compound, space group, theory, V/N [A^3/atom]
Rb2HgF6, Fm-3m, r2SCAN+SOC, 17.8
ordered In0.4Al0.6P0.4Sb0.6, "R3m, rhombohedral", HSEsol, 27.1
Ti3NiCu8, "P-3m1, trigonal", PET-OMat-S (machine-learned potential), 12.9
ScAgCuSn, F-43m, BEEF-vdW, 18.7